With HSE06 on r2SCAN geometries, we obtain for an In atom (neighbours O at 2.09, 2.12, 2.19, 2.21, 2.26 and 2.31 Å; nearest metal In at 3.16 Å; 2.73 Å from the defect) at interstitial H (charge +1; as a hydroxyl; nearest metals In at 2.5 Å, Ga at 2.6 Å, In at 2.7 Å, In at 2.7 Å and In at 2.8 Å) in amorphous multicomponent oxide with In, Ga and Zn cations in a mole ratio of 3:1:1 (remark: such values missed their lab check, which had only other elements; a learned potential made the glass) a ¹¹⁵In quadrupolar coupling constant C_Q of 196 MHz and an EFG asymmetry parameter η of 0.66.

With r²SCAN, we obtain for an In atom (bonded to 5 O at 2.07 to 2.20 Å) in low-density amorphous InGaZnO4 (5.53 g/cm³) (defect-free, quenched sample 8) (remark: such values missed their lab check, which had only other elements; a learned potential made the glass) a ¹¹⁵In quadrupolar coupling constant C_Q of 46 MHz and an EFG asymmetry parameter η of 0.33.

Calculations on an In atom (bonded to 4 O at 2.04 to 2.11 Å) in amorphous multicomponent oxide with In, Ga and Zn cations in a mole ratio of 2:1:1 (defect-free, quenched sample 7) with HSE06 on r2SCAN geometries (remark: such values missed their lab check, which had only other elements; a learned potential made the glass; the sign means little, as η is near 1) yield a ¹¹⁵In quadrupolar coupling constant C_Q of 215 MHz.

Calculations on an In atom (bonded to 5 O at 2.08 to 2.29 Å) (the higher in coupling of 2 such) in amorphous In-Ga-Zn oxide (In:Ga:Zn = 5:1:6) (defect-free, quenched sample 1) with r²SCAN (remark: such values missed their lab check, which had only other elements; a learned potential made the glass) yield a ¹¹⁵In quadrupolar coupling constant C_Q of 331 MHz and an EFG asymmetry parameter η of 0.73.

Calculations on an In atom (bonded to 6 O; 3.93 Å from the defect) at interstitial H (charge -1; as a hydroxyl; nearest metals Zn at 2.4 Å, Ga at 2.5 Å, Zn at 2.6 Å, Ga at 2.7 Å and Zn at 2.7 Å) in amorphous In-Ga-Zn oxide (In:Ga:Zn = 1:2:1) with HSE06 on r2SCAN geometries (remark: such values missed their lab check, which had only other elements; a learned potential made the glass; it may ionize in a larger cell; metals trap two of the electrons, and in HSE06 such forms are almost never as stable as charge +1; the sign means little, as η is near 1) yield a ¹¹⁵In quadrupolar coupling constant C_Q of 122 MHz.

Calculations on an In atom (bonded to 5 O at 2.05 to 2.23 Å) in amorphous multicomponent oxide with In, Ga and Zn cations in a mole ratio of 4:1:1 (defect-free, quenched sample 3) with r²SCAN (remark: such values missed their lab check, which had only other elements; a learned potential made the glass; the sign means little, as η is near 1) yield a ¹¹⁵In quadrupolar coupling constant C_Q of 209 MHz and an EFG asymmetry parameter η of 0.97.

Calculations on an In atom (bonded to 6 O at 2.11 to 2.32 Å) in amorphous oxide of In and Ga in the atomic ratio 3:1 (defect-free, quenched sample 4) with r²SCAN (remark: such values missed their lab check, which had only other elements; a learned potential made the glass) yield a ¹¹⁵In quadrupolar coupling constant C_Q of 114 MHz and an EFG asymmetry parameter η of 0.10.

With r²SCAN, we obtain for an In atom (neighbours O at 2.02, 2.07, 2.17, 2.22, 2.35 and 2.49 Å; nearest metal In at 3.09 Å; 2.64 Å from the defect) at interstitial H (charge +1; as a hydroxyl; nearest metals Ga at 2.4 Å, In at 2.6 Å, In at 2.9 Å, In at 2.9 Å and In at 3.1 Å) in amorphous In-Ga-Zn oxide (In:Ga:Zn = 3:2:1) (remark: such values missed their lab check, which had only other elements; a learned potential made the glass; includes a lasting rearrangement of the glass; the sign means little, as η is near 1) a ¹¹⁵In quadrupolar coupling constant C_Q of 366 MHz and an EFG asymmetry parameter η of 0.97.

Calculations on an In atom (bonded to 5 O at 2.04 to 2.20 Å) (the lower in coupling of 2 such) in amorphous multicomponent oxide with In, Ga and Zn cations in a mole ratio of 1:1:2 (defect-free, quenched sample 5) with HSE06 on r2SCAN geometries (remark: such values missed their lab check, which had only other elements; a learned potential made the glass) yield a ¹¹⁵In quadrupolar coupling constant C_Q of -242 MHz.

With HSE06 on r2SCAN geometries, we obtain for an In atom (bonded to 6 O at 2.12 to 2.58 Å) in amorphous multicomponent oxide with In, Ga and Zn cations in a mole ratio of 5:1:3 (defect-free, quenched sample 3) (remark: such values missed their lab check, which had only other elements; a learned potential made the glass) a ¹¹⁵In quadrupolar coupling constant C_Q of 187 MHz.

Calculations on an In atom (bonded to 5 O at 2.10 to 2.23 Å) in amorphous oxide of In and Zn in the atomic ratio 1:5 (defect-free, quenched sample 2) with HSE06 on r2SCAN geometries (remark: such values missed their lab check, which had only other elements; a learned potential made the glass) yield a ¹¹⁵In quadrupolar coupling constant C_Q of 177 MHz.

With r²SCAN, we obtain for an In atom (bonded to 5 O at 2.05 to 2.27 Å) in a-In2O3 (defect-free, quenched sample 3) (remark: such values missed their lab check, which had only other elements; a learned potential made the glass) a ¹¹⁵In quadrupolar coupling constant C_Q of -236 MHz and an EFG asymmetry parameter η of 0.81.